Computed values

hydroxylated α-cristobalite SiO2(101) (single silanols, 4.9 OH/nm²), band of the umbrella of CH3 bonded to Si (2 modes per cell) at the reacting site after the step O-H* + SiMe3(OMe) → O-SiMe2(OMe)* + CH4, 1.6 nm² cell; r2SCAN+rVV10 (remark: not checked against measurements; the product may have lower forms); IR band intensity per simulation cell (electric field along the surface normal) 44 km/mol